{"formula": "Ba2MgS3", "sg": "P-3m1", "case": "on the lattice of Sr2MgS3", "xc": "DFT-HSE06", "theoretical direct gap Eg,dir [eV]": 3.030}